DFT results

optPBE-vdW predicts that tetragonal sodium nitride NaN3 in I4/mcm has a calculated band gap of 3.7 eV.
PBEsol gives tetragonal intermetallic Ti3In in I4/mmm (-1% uniaxial deformation along [001]) a near-Fermi-level density of states (DOS, window half-width ≈ 0.2 eV) of 0.964 states/eV per atom, an average electron speed at the Fermi level of 2.355 10⁵ m/s, a total energy per atom referenced to zero strain of 0.674 meV per atom and a uniaxial normal stress (compression negative) of -1.276 GPa.
M06-SX predicts that monoclinic BaCF in C2/m has a calculated direct gap Eg,dir of 4.910 eV.
r2SCAN predicts that Ta2Ni3Ir in R-3m (on the lattice of Ta2CoNi3) (remark: without LO-TO splitting) has a highest-frequency Γ mode without LO–TO splitting of 437 1/cm.